Calculated properties

KAlS2 (C2/c), (001) face, 5.1 Å thick film
functional: HSE06
remark: doubtful: the cells may differ in a second way, such as a distortion that only some of them made, so their differences needn't come from the stated change
conduction band minimum below the vacuum level: 1.85 eV